formula; symmetry; system; functional; density of states N(E) averaged over approximately E_F ± 0.4 eV [states/eV per atom]
TaMoSSe3; P3m1, No. 156; v_Ta× (next to 3 S and 3 Se), 48-atom cell; r2SCAN+D3(BJ); 0.274